Simulation summary

crystal	case	functional	remark	result
clean amorphous Al₂O₃	surface Al atom (bonded to 3 O, and to Cl of the adsorbate; 0.2 Å below the adsorbate-free surface's top heavy atom) beside intact adsorbed ZrCl4, coverage 0.90 per nm²	r²SCAN ΔSCF on r²SCAN+rVV10 geometries	its lab check passed, but had no case like this; one small patch, and a learned potential made the glass; its calibration, in a metal, may not carry over; at best metastable, as a reacted form is lower	Al 2p3/2 binding energy (referenced to the vacuum level of the adsorbate-free surface, calibrated to one measured line) 80.05 eV
pristine Al(111)	surface Al atom (bonded to 9 Al, and to W of the adsorbate; level with the adsorbate-free surface's top heavy atom) beside intact adsorbed WF6, coverage 0.91 per nm²	r²SCAN ΔSCF on r²SCAN+rVV10 geometries	its lab check passed, but had no case like this; partly dissociated, with a bond stretched by over 18%; at best metastable, as a reacted form is lower	Al 2p3/2 binding energy (referenced to the Fermi level, calibrated to one measured line) 72.27 eV; E_B(Al 2p3/2) − E_B(substrate Al 2p3/2) -0.38 eV; initial-state contribution to the substrate-referenced aluminum 2p3/2 binding-energy shift -0.38 eV; Al 2p3/2 core-level shift from the substrate line (final-state part only) 0.00 eV
pristine W(110)	Al atom (bonded to O and 2 C, and to 2 W of the surface) of intact adsorbed AlMe2(OiPr), coverage 0.88 per nm²	r²SCAN ΔSCF on r²SCAN+rVV10 geometries	its lab check passed, but had no case like this; its calibration, in a metal, may not carry over; at best metastable, as a reacted form is lower	Al 2p3/2 binding energy (referenced to the Fermi level, calibrated to one measured line) 72.70 eV
AlN(0001) with 0.75 F per top-layer Al atom	Al atom (bonded to 3 C, and to F of the surface) of intact adsorbed AlMe3, coverage 1.00 per nm²	PBEsol ΔSCF on r²SCAN+rVV10 geometries	its lab check passed, but had no case like this; the slab has an unscreened polarization field; the slab's own field lowers the top's lines by roughly 0.55 eV against the substrate's; its calibration, in a metal, may not carry over; a bond of the surface opens	Al 2p3/2 binding energy (referenced to the vacuum level of the adsorbate-free surface, calibrated to one measured line) 80.61 eV
non-crystalline Si₃N₄ with 4.3 F and 4.3 NH terminations per nm²	Al atom (bonded to 3 Cl, and to N of the surface) of intact adsorbed AlCl3, coverage 0.86 per nm²	r²SCAN ΔSCF on r²SCAN+rVV10 geometries	its lab check passed, but had no case like this; one small patch, and a learned potential made the glass; the surface is metastable, as it has a lower form; its calibration, in a metal, may not carry over	Al 2p3/2 binding energy (referenced to the vacuum level of the adsorbate-free surface, calibrated to one measured line) 79.61 eV
pristine Cu(111)	Al atom (bonded to O and 2 C, and to 2 Cu of the surface) of intact adsorbed AlMe2(OiPr), coverage 0.67 per nm²	r²SCAN ΔSCF on r²SCAN+rVV10 geometries	its lab check passed, but had no case like this; its calibration, in a metal, may not carry over	Al 2p3/2 binding energy (referenced to the Fermi level, calibrated to one measured line) 72.30 eV
hydroxyl-covered hexagonal La₂O₃(0001) bearing 10.0 OH groups per square nanometer	Al atom (in CH3Al; bonded to C, and to 3 O of the surface) of the adsorbed product of the step O-H* + O-AlMe2* → (O)2AlMe* + CH4 (earlier: AlMe3 monomer binds at O-H and loses Me as CH4), coverage 0.83 per nm²	r²SCAN ΔSCF on r²SCAN+rVV10 geometries	its lab check passed, but had no case like this; one of several forms of this termination; the surface is metastable, as it has a lower form; its calibration, in a metal, may not carry over; the product may have lower forms; a little less sure, as it converged slowly	Al 2p3/2 binding energy (referenced to the vacuum level of the adsorbate-free surface, calibrated to one measured line) 76.25 eV
a-SiO₂ with OH coverage of 4.1 nm⁻²	Al atom (in C4H10AlO; bonded to O and C, and to 2 O of the surface) of the adsorbed product of the step O-H* + AlMe2(OiPr) → O-AlMe(OiPr)* + CH4, coverage 0.69 per nm²	HSE06 ΔSCF on r²SCAN+rVV10 geometries	its lab check passed, but had no case like this; one small patch, and a learned potential made the glass; the surface is metastable, as it has a lower form; its calibration, in a metal, may not carry over; the product may have lower forms	Al 2p3/2 binding energy (referenced to the vacuum level of the adsorbate-free surface, calibrated to one measured line) 79.60 eV
H/Ru(0001) (1 ML, fcc hollow)	Al atom (bonded to 3 H and N, and to 3 Ru of the surface) of intact adsorbed AlH3(NMe3), coverage 0.99 per nm²	PBEsol ΔSCF on r²SCAN+rVV10 geometries	its lab check passed, but had no case like this; its calibration, in a metal, may not carry over	Al 2p3/2 binding energy (referenced to the Fermi level, calibrated to one measured line) 73.07 eV
clean (101̄0)-oriented GaN surface	Al atom (bonded to O and 2 C, and to N of the surface) of intact adsorbed AlMe2(OiPr), coverage 1.01 per nm²	PBEsol ΔSCF on r²SCAN+rVV10 geometries	its lab check passed, but had no case like this; its calibration, in a metal, may not carry over; at best metastable, as a reacted form is lower	Al 2p3/2 binding energy (referenced to the vacuum level of the adsorbate-free surface, calibrated to one measured line) 77.45 eV
β-phase Ga₂O₃ (010) facet with a hydroxyl layer of 5.8 terminally bound and 5.8 bridge-bonded OH per nm²	Al atom (in C4H10AlO; bonded to O and C, and to 3 O of the surface) of the adsorbed product of the step O-H* + AlMe2(OiPr) → O-AlMe(OiPr)* + CH4, coverage 0.73 per nm²	PBEsol ΔSCF on r²SCAN+rVV10 geometries	its lab check passed, but had no case like this; its calibration, in a metal, may not carry over; the product may have lower forms	Al 2p3/2 binding energy (referenced to the vacuum level of the adsorbate-free surface, calibrated to one measured line) 78.73 eV
clean (110)-oriented RuAl surface	surface Al atom (bonded to 6 Ru and 3 Al, and to Ni of the adsorbate; 0.1 Å below the adsorbate-free surface's top heavy atom; one of 2 alike) beside intact adsorbed NiCp2, coverage 1.00 per nm²	RPBE ΔSCF on r²SCAN+rVV10 geometries	its lab check passed, but had no case like this; partly dissociated, with a bond stretched by over 18%; its calibration, in a metal, may not carry over	Al 2p3/2 binding energy (referenced to the Fermi level, calibrated to one measured line) 71.72 eV
Si(100)-(2×1), with one NH2 and one H on each dimer, and every NH2 on the same side of the row	Al atom (bonded to 3 C, and to N of the surface) of intact adsorbed AlEt3, coverage 0.85 per nm²	PBEsol ΔSCF on r²SCAN+rVV10 geometries	its lab check passed, but had no case like this; its calibration, in a metal, may not carry over	Al 2p3/2 binding energy (referenced to the vacuum level of the adsorbate-free surface, calibrated to one measured line) 75.96 eV